DFT results

Si3N4, recoiling Si atom, β-Si3N4 structure, bonded to 4 N, 182-atom cell at 0 K, kicked along [0.18 -0.36 0.18 -1], 49° from pointing at a bonded neighbour, on a line that passes 0.8 Å from the Si atom 4.1 Å ahead; r2SCAN molecular dynamics; greatest distance of the primary recoil atom from its original site for an initial kinetic energy of 11.9 eV: 1.39 Å; greatest distance of the primary recoil atom from its original site for an initial kinetic energy of 14.3 eV: 1.67 Å; greatest distance of the primary recoil atom from its original site for an initial kinetic energy of 17.2 eV: 2.01 Å; greatest distance of the primary recoil atom from its original site for an initial kinetic energy of 20.6 eV: 2.33 Å; greatest distance of the primary recoil atom from its original site for an initial kinetic energy of 24.8 eV: 2.60 Å; greatest distance of the primary recoil atom from its original site for an initial kinetic energy of 29.7 eV: 2.81 Å
ordered Si$_{0.5}$Ge$_{0.5}$ (space group F-43m), primary knock-on germanium atom, primary knock-on atom with 4 bonds to silicon, 0 K simulation cell of 144 atoms, launched roughly 3° off [110] and 33° from head-on toward a bonded neighbor, launch line passing 0.2 Å from the germanium atom 3.9 Å ahead; r2SCAN molecular dynamics; greatest distance of the primary recoil atom from its original site for an initial kinetic energy of 20.6 eV: 3.40 Å; greatest distance of the primary recoil atom from its original site for an initial kinetic energy of 24.8 eV: 5.06 Å; greatest distance of the primary recoil atom from its original site for an initial kinetic energy of 27.1 eV: 4.91 Å; greatest distance of the primary recoil atom from its original site for an initial kinetic energy of 29.7 eV: 4.89 Å
carborundum (space group F-43m), primary knock-on carbon atom, primary knock-on atom with 4 bonds to silicon, 0 K simulation cell of 184 atoms, launched roughly 3° off [110] and 33° from head-on toward a bonded neighbor, launch line passing 0.2 Å from the carbon atom 3.1 Å ahead; r2SCAN molecular dynamics; greatest distance of the primary recoil atom from its original site for an initial kinetic energy of 11.9 eV: 1.25 Å; greatest distance of the primary recoil atom from its original site for an initial kinetic energy of 14.3 eV: 1.45 Å; greatest distance of the primary recoil atom from its original site for an initial kinetic energy of 17.2 eV: 1.72 Å; greatest distance of the primary recoil atom from its original site for an initial kinetic energy of 20.6 eV: 2.74 Å; greatest distance of the primary recoil atom from its original site for an initial kinetic energy of 22.6 eV: 3.82 Å; greatest distance of the primary recoil atom from its original site for an initial kinetic energy of 24.8 eV: 4.12 Å
moly disulfide, primary knock-on sulfur atom, 2H form, struck atom bound to 3 molybdenum atoms, supercell of 150 atoms at 0 K on the r2SCAN+rVV10 lattice, initial momentum approx. 3° off [000-1] and 128° off the direction toward a bonded neighbour, its line passing 0.2 Å from the Mo site 4.7 Å further on; r2SCAN molecular dynamics; greatest distance of the primary recoil atom from its original site for an initial kinetic energy of 17.2 eV: 2.91 Å; greatest distance of the primary recoil atom from its original site for an initial kinetic energy of 20.6 eV: 3.02 Å; greatest distance of the primary recoil atom from its original site for an initial kinetic energy of 24.8 eV: 3.12 Å
aluminium nitride (space group P6$_3$mc), primary knock-on nitrogen atom, WZ, 4 bonds to Al, 192-atom cell, 0 K, knock-on ≈3° off [000-1], 3° from head-on with a bonded atom, impact parameter b = 0.1 Å to Al 1.9 Å ahead; r2SCAN molecular dynamics; greatest distance of the primary recoil atom from its original site for an initial kinetic energy of 106 eV: 2.19 Å; greatest distance of the primary recoil atom from its original site for an initial kinetic energy of 117 eV: 2.19 Å; greatest distance of the primary recoil atom from its original site for an initial kinetic energy of 128 eV: 1.82 Å
carbon (space group Fd-3m), primary knock-on carbon atom, 4-fold coordinated by C, 184 atoms in the cell, 0 K, knock-on direction ≈3° from [100] and 52° from an outward bond vector, C atom 3.5 Å ahead and 0.2 Å off that line; r2SCAN molecular dynamics; greatest distance of the primary recoil atom from its original site for an initial kinetic energy of 11.9 eV: 0.85 Å; greatest distance of the primary recoil atom from its original site for an initial kinetic energy of 17.2 eV: 1.15 Å; greatest distance of the primary recoil atom from its original site for an initial kinetic energy of 20.6 eV: 1.47 Å; greatest distance of the primary recoil atom from its original site for an initial kinetic energy of 24.8 eV: 1.82 Å; greatest distance of the primary recoil atom from its original site for an initial kinetic energy of 29.7 eV: 2.11 Å; greatest distance of the primary recoil atom from its original site for an initial kinetic energy of 32.6 eV: 3.15 Å
Si (space group Fd-3m), recoiling Si atom, bonded to 4 Si, 144-atom cell at 0 K, kicked along [1 0.28 0.54], 26° from pointing at a bonded neighbour, on a line that passes 1.0 Å from the Si atom 2.1 Å ahead; r2SCAN molecular dynamics; greatest distance of the primary recoil atom from its original site for an initial kinetic energy of 6.91 eV: 1.03 Å; greatest distance of the primary recoil atom from its original site for an initial kinetic energy of 8.29 eV: 1.21 Å; greatest distance of the primary recoil atom from its original site for an initial kinetic energy of 9.95 eV: 1.51 Å; greatest distance of the primary recoil atom from its original site for an initial kinetic energy of 11.9 eV: 2.02 Å; greatest distance of the primary recoil atom from its original site for an initial kinetic energy of 14.3 eV: 2.43 Å; greatest distance of the primary recoil atom from its original site for an initial kinetic energy of 17.2 eV: 2.68 Å
magnesium monoxide (space group Fm-3m), primary knock-on oxygen atom, primary knock-on atom with 6 bonds to magnesium, 0 K simulation cell of 184 atoms, launched roughly 3° off [110] and 44° from head-on toward a bonded neighbor, launch line passing 0.2 Å from the oxygen atom 3.0 Å ahead; r2SCAN molecular dynamics; greatest distance of the primary recoil atom from its original site for an initial kinetic energy of 11.9 eV: 1.35 Å; greatest distance of the primary recoil atom from its original site for an initial kinetic energy of 17.2 eV: 1.88 Å; greatest distance of the primary recoil atom from its original site for an initial kinetic energy of 18.8 eV: 2.23 Å; greatest distance of the primary recoil atom from its original site for an initial kinetic energy of 20.6 eV: 2.98 Å
Al2O3, recoiling Al atom, corundum structure, bonded to 6 O, 190-atom cell at 0 K, kicked along [0.05 0.95 -1 -0.04], 38° from pointing at a bonded neighbour, on a line that passes 0.8 Å from the O atom 4.3 Å ahead; r2SCAN molecular dynamics; greatest distance of the primary recoil atom from its original site for an initial kinetic energy of 11.9 eV: 1.59 Å; greatest distance of the primary recoil atom from its original site for an initial kinetic energy of 14.3 eV: 1.82 Å; greatest distance of the primary recoil atom from its original site for an initial kinetic energy of 15.7 eV: 2.05 Å; greatest distance of the primary recoil atom from its original site for an initial kinetic energy of 17.2 eV: 2.82 Å
tungsten(IV) sulfide, primary knock-on sulfur atom, 2H polytype, bonded to 3 W, 150-atom cell at 0 K, at r2SCAN+rVV10's lattice, kicked about 3° off the line of one of its bonds, towards that neighbour, 3° from pointing at a bonded neighbour, 47° from the c axis, on a line that passes 0.1 Å from the W atom 2.4 Å ahead; r2SCAN molecular dynamics; greatest distance of the primary recoil atom from its original site for an initial kinetic energy of 6.91 eV: 1.13 Å; greatest distance of the primary recoil atom from its original site for an initial kinetic energy of 9.95 eV: 1.55 Å; greatest distance of the primary recoil atom from its original site for an initial kinetic energy of 14.3 eV: 2.30 Å; greatest distance of the primary recoil atom from its original site for an initial kinetic energy of 15.7 eV: 2.58 Å; greatest distance of the primary recoil atom from its original site for an initial kinetic energy of 17.2 eV: 6.18 Å
hafnium(IV) oxide, primary knock-on oxygen atom, monoclinic baddeleyite structure, axes a < b < c, β = 99°, bonded to 4 Hf, 192-atom cell at 0 K, kicked along [-1 0.34 0.28], 20° from pointing at a bonded neighbour, on a line that passes 0.7 Å from the Hf atom 2.0 Å ahead; r2SCAN molecular dynamics (remark: the pseudopotentials are a few % off in the closest collision); greatest distance of the primary recoil atom from its original site for an initial kinetic energy of 27.1 eV: 1.80 Å; greatest distance of the primary recoil atom from its original site for an initial kinetic energy of 29.7 eV: 3.48 Å
silicon(IV) oxide, primary knock-on oxygen atom, alpha-quartz lattice, 180-atom simulation box at 0 K, [-0.37 -0.63 1 -0.83] recoil from a site 2-fold coordinated by Si, 23° off head-on with a bonded neighbor, Si atom 1.5 Å along and 0.6 Å off the launch line; r2SCAN molecular dynamics; greatest distance of the primary recoil atom from its original site for an initial kinetic energy of 32.6 eV: 2.13 Å; greatest distance of the primary recoil atom from its original site for an initial kinetic energy of 35.7 eV: 2.27 Å; greatest distance of the primary recoil atom from its original site for an initial kinetic energy of 39.1 eV: 2.47 Å; greatest distance of the primary recoil atom from its original site for an initial kinetic energy of 42.8 eV: 4.04 Å
germanium (space group Fd-3m), primary knock-on germanium atom, [-1 -0.32 -0.49] recoil in a 144-atom cell at 0 K, 4-fold Ge coordination, launched 54° from the vector to a bonded neighbour, initial line of flight passing 0.6 Å from the Ge atom 4.7 Å ahead; r2SCAN molecular dynamics; greatest distance of the primary recoil atom from its original site for an initial kinetic energy of 6.91 eV: 2.29 Å; greatest distance of the primary recoil atom from its original site for an initial kinetic energy of 8.29 eV: 2.67 Å; greatest distance of the primary recoil atom from its original site for an initial kinetic energy of 9.95 eV: 3.09 Å; greatest distance of the primary recoil atom from its original site for an initial kinetic energy of 11.9 eV: 3.50 Å; greatest distance of the primary recoil atom from its original site for an initial kinetic energy of 13.1 eV: 3.81 Å; greatest distance of the primary recoil atom from its original site for an initial kinetic energy of 14.3 eV: 5.19 Å
gallium monoarsenide (space group F-43m), primary knock-on arsenic atom, 4-fold coordinated by Ga, 144 atoms in the cell, 0 K, knock-on direction ≈3° from [111] and 68° from an outward bond vector, Ga atom 4.2 Å ahead and 2.1 Å off that line; r2SCAN molecular dynamics; greatest distance of the primary recoil atom from its original site for an initial kinetic energy of 6.91 eV: 2.19 Å; greatest distance of the primary recoil atom from its original site for an initial kinetic energy of 8.29 eV: 2.42 Å; greatest distance of the primary recoil atom from its original site for an initial kinetic energy of 9.95 eV: 2.72 Å; greatest distance of the primary recoil atom from its original site for an initial kinetic energy of 10.9 eV: 2.98 Å; greatest distance of the primary recoil atom from its original site for an initial kinetic energy of 11.9 eV: 4.56 Å